DFT results

[DFT-r2SCAN] amorphous InGaZnO4 (cooled at 270 K/ps), Zn atom (bonded to 4 O; 3.85 Å from the defect) at an O vacancy holding one H (charge +1; as H on metal; the missing O was bonded to 2 In and 1 Ga; nearest metals Ga at 1.5 Å, In at 2.2 Å, In at 2.7 Å, Ga at 3.5 Å and Ga at 3.6 Å) (remark: not checked against measurements; a learned potential made the glass; without the cell's charged background, about 0.2 eV higher per unit of positive charge; with the core hole its sign may differ): initial-state Zn 1s binding-energy shift (relative to its element's mean in the defect-free film) = -0.02 eV, initial-state Zn 1s binding-energy shift (relative to the same atom without the defect) = 0.26 eV